DFT results

ScMnPd<sub>2</sub> (P4/mmm, tetragonal) by r2SCAN => volume 16.4 Å³ per atom
polyethylene (P2<sub>1</sub>/m, monoclinic) by HSE06+D3 => calculated least direct gap 7.78 eV, density 1.07 g/cm³
LiCoPd<sub>2</sub>Be<sub>14</sub> (P3m1, trigonal), spin-orbit: if heavy by r2SCAN => resistivity at 300 K of a square wire 8 nm wide in r2SCAN, with any correction for spin-orbit coupling 31.3 μΩ cm
Cu2Pd2O3 (I41/amd), temperature: 900, bands: hse06, carriers: electrons, doping: 19 by AMSET without the carriers' screening of phonons (r²SCAN's bands fitted to HSE06's, with spin-orbit coupling) => rate at which polar phonons scatter electrons in the pure crystal at 900 K 121.5 per ps, Seebeck coefficient with 10¹⁹ electrons per cm³ at 900 K by AMSET -567 μV/K
Li<sub>2</sub>CrF<sub>4</sub> (C2/m, monoclinic) by r²SCAN+U (remark: the magnetic order is undecided) => largest atomic moment 3.07 μB, magnetisation 0.60 T, lead of parallel spins over the best other order -0.1 meV per magnetic atom
InSnSiAs (R3m), temperature: 300 by Boltzmann equation in PET-MAD, on a structure that the potential relaxed and DFT didn't => mean lattice thermal conductivity at 300 K by the Boltzmann equation in a learned potential 28.30 W/(m K), lattice thermal conductivity in its best direction at 300 K by the Boltzmann equation in a learned potential 29.12 W/(m K), lattice thermal conductivity in its worst direction at 300 K by the Boltzmann equation in a learned potential 26.65 W/(m K), ratio of the best direction's lattice thermal conductivity to the worst's at 300 K by the Boltzmann equation in a learned potential 1.09, mean lattice thermal conductivity with one isotope of each element at 300 K by the Boltzmann equation in a learned potential 29.04 W/(m K), mean width of the phonons, as a share of their frequency, at 300 K by the Boltzmann equation in a learned potential 0.76 %
ZrCuZn<sub>2</sub> (Fm-3m, cubic) by r2SCAN => net moment 0.00 μB per atom
SrPbHg<sub>6</sub>Ti<sub>8</sub>O<sub>24</sub> (R-3, rhombohedral) by r2SCAN => density 8.06 g/cm³
InGa2S3 (Pnnm) by r²SCAN+rVV10 => shear modulus 22 GPa, Young's modulus 54 GPa
MgNiO<sub>3</sub> (R-3, rhombohedral), temperature: 300 by r2SCAN => lattice thermal conductivity in its best direction at 300 K by the Boltzmann equation in r2SCAN 27.36 W/(m K), mean lattice thermal conductivity with one isotope of each element at 300 K by the Boltzmann equation in r2SCAN 25.11 W/(m K), share of the heat-carrying phonons' scattering that is by four-phonon collisions at 300 K by the Boltzmann equation in r2SCAN 3.3 %, free path beyond which half of the heat is carried at 300 K by the Boltzmann equation in r2SCAN 60.3 nm, lattice thermal conductivity along a at 300 K by the Boltzmann equation in r2SCAN 27.36 W/(m K), lattice thermal conductivity along b at 300 K by the Boltzmann equation in r2SCAN 27.36 W/(m K)
ordered Cs<sub>2</sub>TeSe<sub>1.5</sub>S<sub>0.5</sub>(01-1) slab (P1, triclinic) by r²SCAN+rVV10 => surface energy 0.28 J/m²
SrCa6Pd3O12 (P1) by r2SCAN => bulk modulus 115 GPa
Cu4Co3RhO8 (R-3m) by r²SCAN+U => net moment 0.00 μB per atom
Ni3Zn2Ge (P63/mmc) by a learned potential, on a structure that the potential relaxed and DFT didn't => volume by a learned potential, on a structure that it relaxed and DFT didn't 12.50 Å³ per atom, formation energy by a learned potential, on a structure that it relaxed and DFT didn't -0.249 eV per atom, energy above rivals by a learned potential, on a structure that it relaxed and DFT didn't 62 meV per atom
Co3Te4 (Fd-3m) by r2SCAN => energy of formation -0.09 eV per atom
KGa<sub>5</sub>Te<sub>8</sub> (P2, monoclinic) by r2SCAN => energy of formation -0.51 eV per atom
Hf<sub>4</sub>Al<sub>4</sub>C<sub>7</sub> (P-3m1, trigonal), spin-orbit: if heavy by the Boltzmann equation for a metal (r²SCAN, scaled by Ziman's formula, with PBEsol's spin-orbit correction) => phonon-limited resistivity at 77 K by Ziman's formula in r2SCAN, with any correction for spin-orbit coupling 2.34 μΩ cm
LiCuSb (P6<sub>3</sub>mc, hexagonal) by r2SCAN => volume 18.1 Å³ per atom
Hf<sub>3</sub>GeO<sub>8</sub> (I-42m, tetragonal) by r2SCAN => volume 10.8 Å³ per atom
In2AsP (P-4m2), wavelength: 850, thickness: 1500, diameter: 30, bias: 3, gap: HSE06, bands: hse06 by AMSET (on HSE06's bands) => mobility of electrons in the photodiode 4903.6 cm²/(V s), mobility of holes in the photodiode 191.8 cm²/(V s)
Hf3Ti7O20 (P2/c) by HSEsol => energy of formation -3.41 eV per atom
ScZrNi4B4C2 (P4mm), spin-orbit: if heavy by linear response in r²SCAN => electron-phonon coupling λ 0.71
Mg3Cd3Sb4 (Pa-3), temperature: 300 by Boltzmann equation in PET-MAD, on a structure that the potential relaxed and DFT didn't => share of the lattice thermal conductivity that is tunnelling between modes at 300 K by the Boltzmann equation in a learned potential 37.93 %, share of the heat-carrying phonons' scattering that is by four-phonon collisions at 300 K by the Boltzmann equation in a learned potential 11.8 %, free path beyond which half of the heat is carried at 300 K by the Boltzmann equation in a learned potential 48.0 nm, lattice thermal conductivity along a at 300 K by the Boltzmann equation in a learned potential 0.55 W/(m K), lattice thermal conductivity along b at 300 K by the Boltzmann equation in a learned potential 0.55 W/(m K), lattice thermal conductivity along c at 300 K by the Boltzmann equation in a learned potential 0.55 W/(m K)
erbium chloride (Pnnm, orthorhombic) by r²SCAN+rVV10 (remark: 4f moments left out) => net moment 0.00 μB per atom
Mg4W3Mo3O16 (P3m1), temperature: 300 by Boltzmann equation in PET-MAD, on a structure that the potential relaxed and DFT didn't => share of the lattice thermal conductivity that is tunnelling between modes at 300 K by the Boltzmann equation in a learned potential 1.78 %, share of the heat-carrying phonons' scattering that is by four-phonon collisions at 300 K by the Boltzmann equation in a learned potential 2.5 %, free path beyond which half of the heat is carried at 300 K by the Boltzmann equation in a learned potential 81.0 nm, lattice thermal conductivity along a at 300 K by the Boltzmann equation in a learned potential 17.83 W/(m K), lattice thermal conductivity along b at 300 K by the Boltzmann equation in a learned potential 17.83 W/(m K), lattice thermal conductivity along c at 300 K by the Boltzmann equation in a learned potential 6.95 W/(m K)
Mn4Al3Si5 (P2) by r2SCAN => bulk modulus 127 GPa
GaMoO3 (P63/mmc), temperature: 300, grain: 20 by Boltzmann equation in r²SCAN+U => mean width of the phonons, as a share of their frequency, at 300 K by the Boltzmann equation in r2SCAN+U 0.85 %, share of the lattice thermal conductivity that is tunnelling between modes at 300 K by the Boltzmann equation in r2SCAN+U 0.54 %
L21 Cu<sub>2</sub>ZrIn by r²SCAN+rVV10 => shear modulus 59 GPa, Young's modulus 154 GPa
Au<sub>3</sub>Cr<sub>7</sub>O<sub>12</sub> (P-31m, trigonal) by r²SCAN+U => largest atomic moment 2.44 μB, magnetisation 0.00 T, lead of parallel spins over the best other order -36 meV per magnetic atom
ordered Cu<sub>3</sub>VSe<sub>0.5</sub>S<sub>3.5</sub> (R3m, rhombohedral) by r²SCAN+rVV10 => volume 19.2 Å³ per atom
Nb<sub>7</sub>N<sub>8</sub> (Fm-3m, cubic) by r2SCAN => shear modulus 140 GPa, Young's modulus 362 GPa
LiLaMg<sub>2</sub>(001) slab (P4/nmm, tetragonal) by r2SCAN => surface energy 0.74 J/m²